DFT results

Crystal & Case & Theory & Remark & log10 relative uptake rate (H-terminated Ge vs. SiO$_{2}$, 250 °C, lower limit) & log10 relative uptake rate (H-terminated Ge vs. SiO$_{2}$, 400 °C, lower limit) & Upper bound on log₁₀[r$_{uptake}$(H-terminated Ge)/r$_{uptake}$(SiO$_{2}$)] at T = 250 °C & Upper bound on log₁₀[r$_{uptake}$(H-terminated Ge)/r$_{uptake}$(SiO$_{2}$)] at T = 400 °C \\
\hline
(100)-oriented Ge substrate (2×1, every dimer atom bonded to one H) relative to an amorphous SiO$_{2}$ substrate (4.1 OH/nm²) & initial uptake of SnCl4 with no inhibitor, gas-phase precursor at a pressure of 10 Pa & transition-state theory on HSE06-D3(BJ)//r2SCAN+rVV10 (no better than guessing on published processes) & r2SCAN+rVV10 missed its lab check on sticking probabilities; first steps on ideal surfaces, not a film's selectivity; one patch of a glass that a learned potential made; the limits are for a further step that takes 1 s or no time; the slab has a lower form; this approach missed its lab check on selectivity; uptake on H-terminated Ge is rough; uptake on SiO2 may be too low & -4.1 & -2.9 & -2.6 & -1.8 \\